First-principles data

Crystal; Symmetry; System; Method; Remark; Result; experiment
Ce₂O₂Se; P3̄m1, No. 164; -; PBEsol+SOC; -; net moment 0.38 μB per atom; -
Pd₅NiV₂; I4/mmm, No. 139; -; r2SCAN; doubtful; "density 10.21 g/cm³; mean distance to the nearest neighbour 2.702 Å; lattice constant a 5.453 Å; lattice constant c 7.574 Å; mean distance from Pd to its 12 nearest neighbours 2.710 Å; mean distance from Ni to its 12 nearest neighbours 2.710 Å"; -
CaAl2C2; P-3m1; -; PBEsol; -; volume 12.8 Å³ per atom; -
Ti₃HfSi₂C₆; P3m1, No. 156; -0.75% (0001) biaxial strain; PET-OMat-S (machine-learned potential); -; "energy relative to the unstrained cell 1.372 meV/atom; mean in-plane stress, positive in tension -2.316 GPa"; -
AgCu₂ScY₂O₆; C2, No. 5; -; LDA; doubtful; hole mass (harmonic mean over directions) 3.256 m_e; -
ordered Mg₀.₆Zn₀.₄S; I4̄m2, No. 119; -; PBEsol; -; volume 21.2 Å³ per atom; -
Ni₅Pt; P6̄m2, No. 187; -; revTPSS; doubtful: it includes the strain energy of another functional's geometry; energy of formation 0.09 eV per atom; -
MoHfZr; P3m1, No. 156; -; PBEsol; without LO-TO splitting; top optical phonon 175 cm⁻¹; -
CaMgO₂; R3̄m, No. 166; -; r2SCAN; -; volume 11.5 Å³ per atom; -
SnSi₂O₆; C2, No. 5; -; MACE-MPA-0 (machine-learned potential); -; volume 14.9 Å³ per atom; -
InNa₂KCl₆; R3̄, No. 148; -; MGGAC; -; calculated smallest direct gap 5.194 eV; -
Mg2Y3Al; P-3m1; -; PBEsol; -; "resistivity times mean free path, ρλ (in the basal plane) 16.65 10⁻¹⁶ Ω m²; resistivity times mean free path, ρλ (along c) 16.95 10⁻¹⁶ Ω m²; Poisson's ratio (Hill average) 0.252; longitudinal speed of sound in a polycrystal 4.950 km/s; transverse speed of sound in a polycrystal 2.851 km/s; elastic Debye temperature 322.3 K"; -
wurtzite CdS; P63mc; -1% uniaxial strain along [11-20]; r2SCAN; -; "lattice constant a 4.173 Å; lattice constant c 6.789 Å; density 4.723 g/cm³; mean distance to the nearest neighbour 2.544 Å; shortest distance from S to its first shell of neighbours 2.544 Å; longest distance from S to its first shell of neighbours 2.551 Å"; "unstrained CdS (P63mc): a = 5.83 Å; unstrained CdS (hexagonal, P63mc): density = 4.82 g/cm³ (298 K)"
InZr₈; I4/mmm, No. 139; -; TM; -; density of states within about 0.2 eV of the Fermi level 1.092 states/eV per atom; -
Ir2CuAl; Fm-3m; -; MS0; -; volume 12.9 Å³ per atom; -
Ga₂ScSr; Amm2, No. 38; -; SCAN+rVV10; -; "density of states within about 0.2 eV of the Fermi level 0.622 states/eV per atom; mean Fermi velocity 3.782 10⁵ m/s"; -